Q: What does r²SCAN-D4//ωB97X-D3(BJ) give for the gas-phase dissociative ionization e⁻ + GeCl2(OMe2) → GeCl(OMe2) + Cl⁺ + 2 e⁻ (remark: not checked against measurements)?
A: The thermodynamic threshold energy at 0 K is 17.18 eV.

Task: estimate the B2GP-PLYP-D3(BJ)//ωB97X-D3(BJ) result for the gas-phase ion-pair formation e⁻ + AlMe(NH2)2 → AlMe(NH2)⁺ + NH2⁻ + e⁻ (remark: not checked against measurements).
Answer: thermodynamic threshold energy at 0 K 10.29 eV

Task: estimate the CCSD(T)//ωB97X-D3(BJ) result for electron attachment to an isolated SnH3(NH2) molecule with dissociation into neutral SnH3 and the NH2⁻ anion (remark: not checked against measurements).
Answer: thermodynamic threshold energy at 0 K 2.43 eV

Task: estimate the PBE0-D3(BJ)//ωB97X-D3(BJ) result for the gas-phase dissociative ionization e⁻ + AlMe(NMe3) → AlMe + NMe3⁺ + 2 e⁻ (remark: not checked against measurements).
Answer: thermodynamic threshold energy at 0 K 8.14 eV

Q: What does r²SCAN-D4//ωB97X-D3(BJ) give for the gas-phase ion-pair formation e⁻ + InCl3(NMe3) → InCl3⁻ + NMe3⁺ + e⁻ (remark: not checked against measurements)?
A: The thermodynamic threshold energy at 0 K is 6.48 eV.

Q: What does ωB97M-V//ωB97X-D3(BJ) give for the gas-phase dipolar dissociation e⁻ + MoCl(CO)3 → MoCl(CO)2⁻ + CO⁺ + e⁻ (remark: not checked against measurements)?
A: The thermodynamic threshold energy at 0 K is 13.62 eV.

Q: What does CCSD(T)//ωB97X-D3(BJ) give for the gas-phase dissociative electron attachment e⁻ + BMe2(OH) → BMe2 + OH⁻ (remark: not checked against measurements)?
A: The thermodynamic threshold energy at 0 K is 4.62 eV.

Q: What does B2GP-PLYP-D3(BJ)//ωB97X-D3(BJ) give for the process GeH2(SiH3)(g) + e⁻ → GeH(SiH3)⁺(g, rearranged) + H(g) + 2e⁻ (remark: not checked against measurements)?
A: The thermodynamic threshold energy at 0 K is 10.47 eV.

Task: estimate the B2GP-PLYP-D3(BJ)//ωB97X-D3(BJ) result for the EI fragmentation SiF3(NCO) + e⁻ → [NCO]⁺ + SiF3 + 2e⁻ (gas phase) (remark: not checked against measurements).
Answer: thermodynamic threshold energy at 0 K 17.26 eV

Q: What does r²SCAN-D4//ωB97X-D3(BJ) give for the gas-phase dissociative ionization e⁻ + Rh(hfac)(C2H4)2 → Rh(hfac)(C2H4)⁺ + C2H4 + 2 e⁻ (hfac: hexafluoroacetylacetonato) (remark: not checked against measurements)?
A: The thermodynamic threshold energy at 0 K is 9.77 eV.

Q: What does ωB97M-V//ωB97X-D3(BJ) give for the gas-phase ion-pair formation e⁻ + GeMe2 → GeMe⁺ + CH3⁻ + e⁻ (remark: not checked against measurements; a structure keeps a stray imaginary mode)?
A: The thermodynamic threshold energy at 0 K is 9.57 eV.

Q: What does r²SCAN-D4//ωB97X-D3(BJ) give for the process CH2FCN(g) + e⁻ → CH2FC⁺(g, rearranged) + N(g) + 2e⁻ (parent molecule: fluoroacetonitrile)?
A: The thermodynamic threshold energy at 0 K is 15.20 eV.